Simulation summary

Compound, Symmetry, Case, Method, Result, experiment
cassiterite (SnO2), -, temperature: 300, Boltzmann equation in r²SCAN, Tr(κL)/3 at 300 K from DFT (r2SCAN) and the Boltzmann transport equation 46.13 W m⁻¹ K⁻¹; lowest directional κL at 300 K (r2SCAN) 39.26 W m⁻¹ K⁻¹; maximum-to-minimum directional phonon thermal conductivity ratio at 300 K from the r²SCAN functional 1.5; mean fractional phonon linewidth ⟨Γ/ω⟩ at T = 300 K from r²SCAN 0.7 %; fraction of the phonon thermal conductivity carried by interband tunneling at 300 K (r2SCAN BTE) 0.00 %, "thermal conductivity = 0.311 W/(cm K) (ceramic, 315 K, 98 wt% SnO2, bulk density 6.5 g/cm3)"
SrSn2Sb2, "R-3m, rhombohedral", -, r²SCAN+rVV10, net spin moment 0.0 μ_B/atom, -
Be3SiP2Se2, "P-4m2, tetragonal", -, "HSE06 with spin-orbit coupling where it matters, at 300 K", density of states effective mass for electrons mde with the HSE06 hybrid functional 0.61 mₑ, -
Ta2MoSi6, C222, -, "Meep, on r²SCAN", extinction ratio of the wire grid at 365 nm 60.2 dB; optical transmission through the wire-grid polarizer (WGP) at 365 nm 58 %, -
GaGe2AsH2Cl2, "P3m1, trigonal", -, r²SCAN+rVV10, net spin moment 0.0 μ_B/atom, -
SiTe2, "I-42d, tetragonal", -, DFT-r2SCAN, elastic shear modulus 11 GPa; Young's modulus 28 GPa, -
BaCuScS3, "Cmcm, orthorhombic", -, DFT-r2SCAN, "lattice contribution to the thermal conductivity along a at 300 K (Boltzmann transport, r2SCAN functional) 4.31 W m⁻¹ K⁻¹; lattice contribution to the thermal conductivity along b at 300 K (Boltzmann transport, r2SCAN meta-GGA) 2.37 W m⁻¹ K⁻¹; c-axis κ_lat at 300 K from first-principles Boltzmann transport (r²SCAN) 2.76 W m⁻¹ K⁻¹; phonon mean free path at 50% cumulative lattice thermal conductivity at 300 K (BTE, r2SCAN) 16.8 nm; isotopically pure average lattice thermal conductivity at 300 K (r2SCAN, BTE) 3.17 W m⁻¹ K⁻¹; four-phonon contribution to the total scattering rate of heat-carrying phonons at 300 K (BTE, r2SCAN) 8.6 %", -
WMn3B4, Cmc21, -, DFT-r2SCAN, computed E_gap 0.0 eV, -
Sn4P3, R-3m, -, DFT-PBEsol, elastic shear modulus 40 GPa; Young's modulus 98 GPa, -
Zn5SeS4, "I-4m2, tetragonal", -, DFT-HSE06, computed minimum direct band gap 2.96 eV; computed band-gap energy (incl. SOC) 2.88 eV; mass density 4.31 g/cm3; energy relative to competing phases 6 meV per atom, -
Ni2Ir, "Cmcm, orthorhombic", -, DFT-r2SCAN, "principal plasma energy ratio ħω_p,mid/ħω_p,max 0.79; solar absorptivity of a planar surface 29 %; daylight transmittance at a film thickness of 10 nm 12 %; negative of the ratio of the real to the imaginary part of the permittivity at 633 nm 0.38; reflectance R at λ = 633 nm 69 %; reflectance difference between polarizations at 633 nm 3 points", -
Lu3Al2B3O12, "Ia-3d, cubic", -, DFT-HSE06, computed minimum direct band gap 4.95 eV; computed band-gap energy (incl. SOC) 4.92 eV, -
SrB2O4, "C2, monoclinic", -, DFT-HSE06, computed minimum direct band gap 6.87 eV, -
Bi4Te5S(10-17), "R-3m, rhombohedral", -, r²SCAN+rVV10, γ_surf 0.5 J m-2, -
SiC2, "Pbam, orthorhombic", -, r²SCAN+rVV10, mass density 2.98 g/cm3; energy relative to competing phases 203 meV per atom; crystal binding energy relative to isolated atoms 6.76 eV/atom; DOS at the Fermi level 0.04 per eV per atom, -
Y3CuH4, "P4/mmm, tetragonal", -, MS2, computed E_gap 0.0 eV, -
V2O5, C2/m, temperature: 300, "Boltzmann equation in PET-MAD, on a structure that the potential relaxed and DFT didn't", "off-diagonal fraction κOD/κL at 300 K (phonon Boltzmann transport, MLFF) 7.54 %; fraction of the scattering of heat-carrying phonons arising from four-phonon (4ph) processes at 300 K in a Boltzmann transport calculation with a machine learning interatomic potential (MLIP) 16.5 %; cutoff MFP giving half of the total lattice thermal conductivity at 300 K by the BTE with a machine-learned force field 12.8 nm; lattice thermal conductivity along the a axis at 300 K from the Boltzmann transport equation with a machine learning interatomic potential 4.39 W m⁻¹ K⁻¹; lattice thermal conductivity κb at 300 K from BTE calculations with an ML potential 7.48 W m⁻¹ K⁻¹; κL,c(300 K) from MLIP + phonon BTE 1.96 W m⁻¹ K⁻¹", V2O5 (Pmmn): thermal conductivity = 4.4 W/(m K) (298 K)
CaMgZn4N4(01-12), "P-3m1, trigonal", -, DFT-r2SCAN, γ_surf 1.0 J m-2, -
Pd16S7, "I-43m, cubic", -, isotropic Eliashberg theory in r²SCAN, r2SCAN-based critical temperature within the isotropic Migdal–Eliashberg formalism 1.5 K, "superconducting temperature = 1.63 K (cubic, nominal Pd2.2S)"
Zn(NH2)Cl, "Pna21, orthorhombic", -, DFT-r2SCAN, elastic shear modulus 10.4 GPa; Young's modulus 26.6 GPa, -
Zr5Zn4, "I4/mmm, tetragonal", -, DFT-r2SCAN, Fermi velocity (RMS average) 3.22 10⁵ m/s; a-axis plasma frequency 2.76 eV; plasma frequency along the b axis 2.76 eV; intraband plasma frequency for c-axis polarisation 1.47 eV, -
Ba8O7, "P4/mmm, tetragonal", -, r²SCAN+rVV10, net spin moment 0.0 μ_B/atom, -
Ca2GeO4, Pbca, (100) surface, DFT-r2SCAN, γ_surf 1.0 J m-2, -
LiTl2IrO6, P21/c, -, DFT-r2SCAN, net spin moment 0.2 μ_B/atom, -